Computed values

[rVV10] monoclinic SnGe₃S₂Se₂ (Pm): directionally averaged hole effective mass (harmonic mean) = 0.562 m_e
[DFT-r2SCAN] tetragonal SnGeO₄ (I4̄): directionally averaged hole effective mass (harmonic mean) = 3.615 m_e
[DFT-PBEsol] YCl3, sheet: directionally averaged hole effective mass (harmonic mean) = 1.431 m_e
[PBEsol+U] monoclinic AuCrO₂ (C2/m): directionally averaged hole effective mass (harmonic mean) = 0.429 m_e, max. atomic spin moment ms = 2.934 Bohr magnetons